Calculated properties

Q: What does r²SCAN+U give for CaCoSi$_4$O$_{10}$ (space group Ccce)?
A: The rms displacement along one axis at 0 K (Ca) is 0.050 Å, the rms displacement along one axis at 0 K (Co) is 0.043 Å, the rms displacement along one axis at 0 K (Si) is 0.042 Å and the rms displacement along one axis at 0 K (O) is 0.064 Å.

Q: What does r2SCAN give for rutile-type IrO$_2$?
A: The percent change of axes for 1 percent of volume (a) is 0.41 and the percent change of axes for 1 percent of volume (c) is 0.17.

Q: What does r²SCAN+U give for Ni$_4$Ta$_2$O$_9$ (space group P-3c1) (at 300 K)?
A: The frequency below which heat is carried in 100 nm grains (50%) is 73 cm-1 and the frequency below which heat is carried in 100 nm grains (90%) is 190 cm-1.

Q: What does HSE06 give for ZnMn$_2$F$_6$ (space group P4$_2$/mnm)?
A: The electronic permittivity is 2.29, the refractive index is 1.51, the birefringence is 0.031, the reflectance below the gap is 0.042 and the electronic polarisability is 8.14 Å³ per formula unit.

Q: What does r2SCAN give for α-Na2S2 (space group P-62m) (at 300 K)?
A: The frequency below which heat is carried in 100 nm grains (50%) is 75 cm-1 and the frequency below which heat is carried in 100 nm grains (90%) is 152 cm-1.

Q: What does r2SCAN give for Nd$_3$CoGaSe$_7$ (space group P6$_3$)?
A: The nearest neighbours (Ga–Se) is 2.38 Å, the nearest neighbours (Co–Se) is 2.60 Å and the nearest neighbours (Nd–Se) is 2.96 Å.

Q: What does r2SCAN give for Mg$_3$Zr$_{12}$Zn (space group P4/mmm)?
A: The electron phonon coupling lambda is 0.56, the three lowest branches share of lambda is 13 %, the superconducting temperature is 1.7 K, the superconducting temperature anisotropic is 1.8 K, the superconducting temperature by McMillan's formula is 1.9 K and the superconducting temperature by Allen and Dynes formula is 1.9 K.

Task: estimate the r²SCAN+U result for Ni(VO)$_2$(PO$_4$)$_2$ (space group P2$_1$/c) (at 600 K).
Answer: frequency below which heat is carried (50%) 70 cm-1 and frequency below which heat is carried (90%) 369 cm-1

Q: What does r²SCAN+U give for InCrSbO$_6$ (space group P4$_2$nm) (at 600 K)?
A: The lattice thermal conductivity is 6.2 W/(m K), the isotopically pure lattice thermal conductivity is 6.2 W/(m K), the lattice thermal conductivity in 100 nm grains is 4.8 W/(m K), the lattice thermal diffusivity is 1.8 mm²/s, the isochoric heat capacity is 3.38 MJ/(m³ K) and the heat capacity weighted anharmonic linewidth percent of frequency is 3.4.

Q: What does r²SCAN+SOC give for free holes in CaTi(SO$_4$)$_3$ (space group R3c) (remark: The holes are so heavy that they may hop rather than move in bands, which the calculation assumes)?
A: The Seebeck coefficient at 300 K (doping 1e+18 per cm³) is 767 μV/K, the Seebeck coefficient at 300 K (doping 1e+19 per cm³) is 569 μV/K, the Seebeck coefficient at 300 K (doping 1e+20 per cm³) is 370 μV/K and the Seebeck coefficient at 300 K (doping 1e+21 per cm³) is 172 μV/K.

Q: What does PBEsol give for tetragonal Heusler Rh$_2$MnSb?
A: The plasma energy (carriers by spin, majority) is 4.0 eV, the states at Fermi level (carriers by spin, majority) is 0.19 per eV per atom, the electron phonon coupling lambda (carriers by spin, majority) is 0.23, the transport electron phonon coupling (carriers by spin, majority) is 0.28, the plasma energy (carriers by spin, minority) is 2.4 eV and the states at Fermi level (carriers by spin, minority) is 0.14 per eV per atom.

Task: estimate the HSE06+SOC result for conduction electrons in Cu$_3$NbSe$_2$S$_2$ (space group Cmm2).
Answer: Seebeck coefficient at 300 K (doping 1e+18 per cm³) -603 μV/K, Seebeck coefficient at 300 K (doping 1e+19 per cm³) -406 μV/K, Seebeck coefficient at 300 K (doping 1e+20 per cm³) -217 μV/K and Seebeck coefficient at 300 K (doping 1e+21 per cm³) -73 μV/K

Q: What does r2SCAN give for KCuThS$_3$ (space group Cmcm)?
A: The strongest infrared line is 180 cm-1, the strongest infrared line's intensity is 423 km/mol, the total infrared intensity is 1922 km/mol and the highest polar longitudinal frequency is 329 cm-1.

Q: What does r2SCAN give for L12 ScPt$_3$ (space group Pm-3m)?
A: The plasma energy is 5.0 eV, the root mean square Fermi speed is 0.45 ×10⁶ m/s, the coupling weighted logarithmic mean phonon energy is 13 meV, the coupling weighted root mean square phonon energy is 15 meV, the lambda times mean square phonon energy is 70 meV² and the phonon energy below which half of lambda lies is 13 meV.

Task: estimate the r²SCAN and r²SCAN+rVV10 result for Tl$_2$SnCl$_6$ (space group Fm-3m).
Answer: static dielectric constant 18

Q: What does r²SCAN+rVV10 give for C$_3$H$_{11}$AlOSi (space group C2/c) (remark: without LO-TO splitting)?
A: The highest zone-center phonon frequency is 3120 cm⁻¹.